DFT results

r2SCAN+rVV10 gives the cubic SrF₂(111)/orthorhombic LaAsTe(100) interface a work per unit area to separate the interface into two free surfaces of 0.443 J/m^2, a smallest cross-interface atomic separation of 2.60 Å and an interface dipole potential step ΔV of -0.334 eV.

r2SCAN+rVV10 with HSE06 band edges predicts that the hexagonal BaAg₅(0001)/tetragonal AgYTe₂(001) contact (remark: this method failed a lab check: a barrier's change between two metals on one substrate) has an n-SBH of 0.411 eV and a p-SBH of 1.03 eV.

a dielectric-dependent hybrid+SOC gives the β-(In₀.₁₂₅Ga₀.₈₇₅)₂O₃/β-Al₀.₂₅In₀.₂₅Ga₁.₅O₃ interface (substrate: β-Al₀.₂₅In₀.₂₅Ga₁.₅O₃(001)) (remark: this method failed a lab check: barrier for holes) a band offset VBM(β-(In0.125Ga0.875)2O3) − VBM(β-Al0.25In0.25Ga1.5O3) of -0.0116 eV.

r2SCAN+rVV10 gives the Pt(001)/cubic perovskite-type KMgF₃(110) interface (remark: this method failed a lab check: a work of adhesion's change between two substrates) a reversible work per unit area to separate the interface into two free surfaces of 0.590 J/m^2, a work of adhesion W_ad (at most 2γ_metal) of 0.587 J/m^2 and a Young contact angle θ_Y of 140 deg.

a dielectric-dependent hybrid+SOC gives SrTiO3/AgTaO3 on LaGaO3(001) (remark: this method failed a lab check: barrier for electrons) a band offset CBM(AgTaO₃) − CBM(SrTiO₃) of 0.109 eV.

r2SCAN+rVV10 gives Hf6AgAu (space group P4/mmm) (partner: Zn(0001), face: (1 1 0)) a work of adhesion to Zn(0001) (r2SCAN+rVV10) of 2.70 J/m^2, a wetting ratio W_ad/2γ with Zn(0001) (r²SCAN+rVV10) of 2.27 and a Zn(0001) interface energy σ_int from r2SCAN+rVV10 of -0.02 J/m^2.

r²SCAN predicts that MnFeCoPt (space group F-43m) has an atomic volume of 13.4 Å³/atom.

r2SCAN+rVV10 with HSE06 band edges gives the hexagonal AlN(10-10)/cubic CsPbF₃(100) heterointerface a band offset VBM(AlN) − VBM(CsPbF₃) of -1.11 eV and a band offset CBM(AlN) − CBM(CsPbF₃) of 1.77 eV.

r2SCAN+rVV10 predicts that the hexagonal WC(11-20)/cubic C(110) interface, coincidence cell 4 has a smallest cross-interface atomic separation of 1.60 Å.

r2SCAN+rVV10 with HSE06 band edges gives Fm-3m LiCl(100) on Fm-3m Mg2Ge(110) a band offset VBM(LiCl) − VBM(Mg₂Ge) of -4.64 eV and a band offset CBM(LiCl) − CBM(Mg₂Ge) of 2.83 eV.

r2SCAN+rVV10 gives the cubic Li₂S(111)/monoclinic SrAl₄O₇(110) interface, coincidence cell 2 a work per unit area to separate the interface into two free surfaces of 1.23 J/m^2, a smallest cross-interface atomic separation of 1.84 Å and an interface dipole potential step ΔV of 0.137 eV.

r2SCAN+rVV10 with HSE06 band edges gives the cubic TaIr₃(100)/tetragonal MgH₂(110) contact (remark: this method failed a lab check: a barrier's change between two metals on one substrate) an n-SBH of 1.94 eV and a p-SBH of 2.94 eV.

r2SCAN+rVV10 with HSE06 band edges predicts that Pnma NaMgF3(010) on C2/c BiO2(100) has a band offset VBM(NaMgF₃) − VBM(BiO₂) of -2.65 eV and a band offset CBM(NaMgF₃) − CBM(BiO₂) of 4.65 eV.

r2SCAN+rVV10 with HSE06 band edges gives the cubic CaS(100)/cubic InP(100) heterointerface, coincidence cell 2 a band offset VBM(CaS) − VBM(InP) of -1.64 eV and a band offset CBM(CaS) − CBM(InP) of 0.370 eV.

r2SCAN+rVV10 predicts that the bcc Cs(110)/rhombohedral Bi(0001) interface has a work per unit area to separate the interface into two free surfaces of 0.586 J/m^2, a smallest cross-interface atomic separation of 3.70 Å and a contact potential difference Φ(Cs) − Φ(Bi) of -1.98 eV.

r2SCAN+rVV10 gives the tetragonal SnO₂(101)/orthorhombic Te₂SO₇(110) interface a work per unit area to separate the interface into two free surfaces of 1.06 J/m^2, a smallest cross-interface atomic separation of 1.99 Å and an interface dipole potential step ΔV of -0.515 eV.